First-principles data

HSE06 hybrid DFT predicts that monoclinic GeSi5 (C2/m, monoclinic) (uniaxial ε_[010] = +2%, ε⊥ = 0) has a calculated smallest valence-to-conduction band gap at the same k-point of 1.306 eV.
DFT (PBE) predicts that monoclinic MgZnGe2O4 (Pm, monoclinic) has a D_calc of 3.778 g/cm^3, an average nearest-neighbor distance of 1.934 angstrom, a unit cell dimension a of 5.477 angstrom, a b lattice parameter of 3.221 angstrom, a length of lattice vector c of 7.646 angstrom and a ∠(a, c) of the conventional cell of 103.1 degrees.
HSE06@PBE gives monoclinic Ga5AlP3As3 (Cm, monoclinic) (-1% uniaxial deformation along [100]) a calculated bandgap energy of 1.84 eV.
DFT-LDA gives orthorhombic In3AlP3As (Amm2, orthorhombic) (lattice fixed to that of In3AlP3Sb) an average DOS within approximately ±0.2 eV of the Fermi level of 0.502 states/eV per atom.
DFT (PBEsol) predicts that trigonal HfW2Mo3N6 (P-3m1, trigonal) (ε_biax = +2.25% in the (11-20) plane) has an atomic volume of 10.4 Å³/atom.
RPBE predicts that CsRbCl2 (P4/mmm) (+2% biaxial strain in the (001) plane) has a me* of 0.38 m₀.
HSE06 hybrid DFT gives monoclinic Nb3V2N5 (C2/m, monoclinic) (remark: not the ground state) a calculated bandgap energy of 0.00 eV.
DFT (PBEsol) gives tetragonal KLaRuO4 (I4mm, tetragonal) (ε_biax = +3% in the (001) plane) a strain along the (001) plane normal of -1.675 %.
DFT (PBEsol) predicts that Mo3Ti4N7 (C2/m) has an average DOS within approximately ±0.4 eV of the Fermi level of 0.385 states/eV per atom.
DFT (PBEsol) predicts that cubic BaTiO3 (Pm-3m) (+1.5% uniaxial strain along [110]) has a hole conductivity effective mass (directional harmonic mean) of 1.120 m₀, an elastic strain energy of 2.374 meV per atom and an axial stress under uniaxial loading (tensile positive) of 4.261 GPa.
PET-OMAD-S (machine-learned potential) predicts that tetragonal TiGaAl (I4_1md, tetragonal) (+2% uniaxial deformation along [001]) has an atomic volume of 15.4 Å³/atom.
r2SCAN meta-GGA predicts that monoclinic HfZrSn2Se8 (C2, monoclinic) (ε_biax = -1% in the (010) plane) has a calculated smallest valence-to-conduction band gap at the same k-point of 1.137 eV.
optB86b-vdW gives monoclinic CoPd2NiGe4 (Pm, monoclinic) an average DOS within approximately ±0.2 eV of the Fermi level of 0.326 states/eV per atom.
PBE+D3(BJ) predicts that Li2TiWF12 (R-3m) (remark: doubtful) has a hole conductivity effective mass (directional harmonic mean) of 6.022 m₀.
PET-OMat-S (machine-learned potential) predicts that cubic MoAl2 (Fm-3m, cubic) has an atomic volume of 18.7 Å³/atom.
PET-MAD-S 1.6 (machine-learned potential) gives monoclinic La5N4P (C2/m, monoclinic) a bulk modulus B0 of 95 GPa.